Compound & Space group & Case & Method & Number of H atoms inserted per formula unit \\
\hline
cubic cobalt diselenide & Pa3̄, No. 205 & element: H & the filling of voids (a learned potential's choice of filling) & 1 \\